Formula  Space group  Theory  Net magnetic moment [μB per atom]
YNiGeSi  Cmcm  r2SCAN meta-GGA  0.00